First-principles data

m-HfO<sub>2</sub>, H–Sc defect pair (H<sub>i</sub>–Sc<sub>Hf</sub>), charge 0, atom: Sc with 7 O at 2.10 to 2.21 Å and 1 H at 2.23 Å, part of the defect by PBEsol ΔSCF on r2SCAN geometries (remark: such values missed their lab check, which had only other elements) → Sc 2p core-level shift with respect to Sc_Hf in the -1 charge state 0.32 eV
rock-salt MgO, Sc–Li defect pair (ScMg–LiMg), charge 0, atom: Sc with 6 O at 2.06 to 2.15 Å, part of the defect by HSE06 ΔSCF on r2SCAN geometries (remark: such values missed their lab check, which had only other elements) → Sc 2p core-level shift with respect to Sc_Mg in the +1 charge state -0.48 eV
wurtzite GaN [P6<sub>3</sub>mc], Sc–F defect pair (ScGa–FN), charge +2, atom: Sc with 3 N at 2.02 to 2.05 Å and 1 F at 2.09 Å, part of the defect by PBEsol ΔSCF on r2SCAN geometries (remark: such values missed their lab check, which had only other elements) → Sc 2p core-level shift with respect to Sc_Ga in the 0 charge state 1.40 eV
4H-SiC, H–Sc defect pair (H<sub>i</sub>–Sc<sub>Si</sub>), 4H polytype, charge -2, on the Si site with 4 C at 1.88 to 1.89 Å, atom: Sc with 1 H at 1.84 Å and 4 C at 2.12 to 2.16 Å, part of the defect by HSE06 ΔSCF on r2SCAN geometries (remark: such values missed their lab check, which had only other elements) → Sc 2p core-level shift with respect to Sc_Si in the -1 charge state -0.65 eV
monoclinic ZrO2 [P21/c], Nb on Zr's site next to Sc on Zr's site, charge 0, atom: Sc with 7 O at 2.06 to 2.28 Å, part of the defect by PBEsol ΔSCF on r2SCAN geometries (remark: such values missed their lab check, which had only other elements) → Sc 2p core-level shift with respect to Sc_Zr in the -1 charge state 0.28 eV